Computed values

r²SCAN gives YMg2Rh4Sn (space group R-3m) a ⟨q_Bader⟩(Y) of 1.61 e, a ⟨q_Bader⟩(Mg) of 1.58 e, a ⟨q_Bader⟩(Rh) of -1.32 e and a ⟨q_Bader⟩(Sn) of 0.51 e.